First-principles data

At the PET-OMAD-S (machine-learned potential) level, Rb₂LaBiTe₂S₂ [#10] (remark: doubtful: the cell and its end members may not have kept one structure) shows an energy of mixing from Rb2LaBiTe4 and Rb2LaBiS4 in the P2/m structure of 22.46 meV/atom.